Simulation summary

compound & symmetry & system & theory & result \\
\hline
PtSn₂S₅Se & - & V_{Sn}⁰ center (next to 5 S and 1 Se) in a sheet, periodic cell with 27 atoms & HSE06 & calculated largest eigenvalue gap in the neighborhood of the Fermi level 1.239 eV; calculated E_gap (HOMO-LUMO) 1.239 eV \\
KSn2I5 & Fmmm & Al substituting for Sn, 1 in 8 & HSE06 & calculated largest eigenvalue gap in the neighborhood of the Fermi level 1.266 eV; calculated E_gap (HOMO-LUMO) 1.266 eV; total spin magnetic moment of the cell 1 μ_B; largest atomic spin magnetic moment 0.347 μ_B \\
Mg6MnO8 & Fm-3m & neutral O vacancy (5-fold site), 30-atom cell & HSE06 & calculated largest eigenvalue gap in the neighborhood of the Fermi level 1.292 eV; calculated E_gap (HOMO-LUMO) 1.292 eV; total spin magnetic moment of the cell 6 μ_B; largest atomic spin magnetic moment 3.221 μ_B \\
cubic AlCuIrNb & F-43m & Ge_{Al} center, 1 in every 8 substituted & HSE06 & calculated largest eigenvalue gap in the neighborhood of the Fermi level 0.496 eV; calculated E_gap (HOMO-LUMO) 0.000 eV \\